According to B2GP-PLYP-D3(BJ)//ωB97X-D3(BJ), the gas-phase dissociation SiHMe(OEt) → SiHMe + OEt (remark: not checked against measurements; a structure keeps a stray imaginary mode) has a dissociation energy at 0 K of 3.84 eV. At the r2SCAN with half a core hole level, an O atom (of a hydroxyl; neighbours Zn at 2.20 Å (which has 4 O), In at 2.21 Å (5 O), In at 2.26 Å (5 O); H at 0.975 Å; 0.97 Å from the defect) at interstitial H (charge +1; as a hydroxyl; nearest metals Zn at 2.6 Å, In at 2.6 Å, In at 2.7 Å, Zn at 2.9 Å and Zn at 3.1 Å) in amorphous InGaZnO4 of low density (5.24 g/cm³) (1 eV broadening, energy scale calibrated to ZnO's measured peak) (remark: such values missed their lab check; a learned potential made the glass) shows a leading-edge position of the O K-edge XAS at σ_abs = 0.25 Mb of 533.65 eV, an O K-edge XAS intensity-weighted average energy (IWAE, 528–548 eV) of 539.68 eV, a X-ray absorption peak energy Ep (O K edge, 1st of 3 peaks) of 535.0 eV, an energy position of oxygen K-edge XANES peak 2 of 3 of 537.8 eV and an oxygen K-edge NEXAFS peak position (3rd peak out of 3) of 539.2 eV. According to r2SCAN + spin-orbit coupling + Boltzmann transport, AlScAg2 [Fm-3m] (remark: the same calculation in r2SCAN missed its lab check) has a λ_mfp at 295 K, from ρλ/ρe-ph of 7.99 nm and a current-weighted average mean free path of electrons at 295 K of 8.65 nm. According to transition-state theory on optB88-vdW//r2SCAN+rVV10, the reaction Hf(NMe2)4 → C8H23HfN4* + H* (by C-H scission, on the surface's metal atoms; Hf(NMe2)4 = tetrakis(dimethylamido)hafnium) at a full inhibitor layer of aniline (bound by aniline → C6H6N* + ½ H2; 4.5 per nm²) on clean (100)-oriented TiN surface (A = 1.78 nm², P = 10 Pa) (remark: not checked against measurements; from a constrained structure, not a true saddle; its electronic state is in doubt; with estimated vibrations) has an activation energy of the reaction from the adsorbed state, from the local Arrhenius slope at 250 °C of 3.30 eV and a log10(k/s⁻¹) from the adsorbed state at 250 °C of -24.0. According to ωB97M-V/SMD//B3LYP-D4, the second transition state in the aqueous cleavage of the Si-Si bond of SiH(GeH3)2-SiH3 (a cluster model of SiGe) by water (3 further explicit waters, in pure water, direct path with no adduct; at this point: 3 H transfers) has a q_IAO(central Si) of 0.74 e and an IAO-derived partial atomic charge on the Si being displaced of -0.21 e. At the rev-vdW-DF2 level, *CH3CNHC → *CH3CNC + *H over Ru(10-15) (remark: this method missed its lab check) shows a forward barrier Ea,fwd, referenced to the adsorbed reactant of 1.24 eV. According to transition-state theory on rev-vdW-DF2//r2SCAN+rVV10, the reaction HfCp(NMe2)3 → C11H22HfN3* + H* (by C-H scission; HfCp(NMe2)3 = (cyclopentadienyl)tris(dimethylamido)hafnium) at a full inhibitor layer of butyl(dimethylamino)dimethylsilane (bound by SiMe2(nBu)(NMe2) → SiC8H20N* + ½ H2; 2.0 per nm²), less one molecule per cell, on clean W(110) (A = 1.48 nm², P = 10 Pa) (remark: not checked against measurements; from a constrained structure, not a true saddle; the top may be a constrained point on the way into the layer; with estimated vibrations) has an activation energy of the reaction from the adsorbed state, from the local Arrhenius slope at 250 °C of 0.31 eV, a log10(k/s⁻¹) from the adsorbed state at 250 °C of 9.1, a log10(k_−1/s⁻¹) for the reverse step at 250 °C of 2.3 and a log10 of the reaction probability at 250 °C of -3.9. According to DLPNO-CCSD(T)/CBS//B3LYP-D4 plus ωB97M-V/SMD solvation, Si–C bond cleavage by aqueous OH⁻ in the low-k organosilicate cluster model Si(OH)3-CH3 (plus 3 explicit H2O, etchant conc. 1 M, proceeding associatively) (remark: this method missed its lab check; the change with temperature is unreliable) has a log₁₀(k_TST/s⁻¹) per bond (80 °C, [etchant] = 1 M) of -7.2. At the r²SCAN level, the recoil ejection of O from the surface of clean m-HfO2(-111) (kick 25° from the outward normal at a random open azimuth to the O atom, which has 2 O-Hf bonds to the surface and is outermost, 1.31 nm² cell at 0 K) (remark: not checked against measurements) shows an E_removal (neutral O to infinite separation, unrelaxed) of 9.85 eV. According to r2SCAN with HSE06 band edges, an Au interstitial defect (Au_i) in CuAu-ordered Ga0.5Al0.5As (alloy with ordered site occupancies, growth conditions best suited to forming the defect, μ_Au − μ_Au(elemental) = 0 eV) (remark: a lower state may be missing; not checked against measurements) has an E_f(q = +1, EF = E_VBM) of 1.51 eV, an E_f(q = 0, EF = E_VBM) of 2.96 eV, an E_f(q = -1, EF = E_VBM) of 4.07 eV and a midgap formation energy of 2.43 eV. At the CCSD(T)//ωB97X-D3(BJ) level, the F-loss channel forming CHCl⁻ in DEA to gaseous CHFCl (remark: not checked against measurements) shows a thermodynamic energy threshold E_thr at 0 K of 3.55 eV. At the optB88-vdW//rev-vdW-DF2 level, the reaction Si2H6* → 2 SiH3* on Si-terminated NiSi2(111) precovered with 3.3 acac per nm² (1.54 nm² cell, acac: acetylacetonate) (remark: the same calculation in rev-vdW-DF2 missed its lab check on clean surfaces' barriers; the clean surface's cell may differ in width) shows a coverage-induced shift of the transition-state energy from its clean-surface value, both relative to the gas phase of 0.46 eV. According to LAK, Ti5Si3 [P6_3/mcm] (r2SCAN lattice parameters and atomic positions) has a Fermi velocity averaged over the Fermi surface of 2.97 ×10⁵ m/s. At the PBEsol level, Sn2Li7 [Cmmm] (r²SCAN meta-GGA geometry, axes labelled b, a, c from longest to shortest) shows an areal ballistic conductance for transport normal to the (111) plane of 0.214 ×10¹⁵ S/m². At the r2SCAN+rVV10 level, iPrOH adsorbed on amorphous SiO2 with 4.1 Si-CH3 per nm² (not dissociated, surface concentration 0.69E14 cm-2) (remark: one small patch, and a learned potential made the glass) shows a closest nonbonded contact between adsorbate O and surface H of 2.47 Å. According to LDA, perovskite (SrTiO3)_8 containing 4 substitutional Ca at Sr positions (one quasi-random cell, (110) film at -2% biaxial strain, space group Pm) (remark: not checked against measurements; for one orientation of the dopants) has a ⟨σ∥⟩ (tension positive) of -7.4 GPa.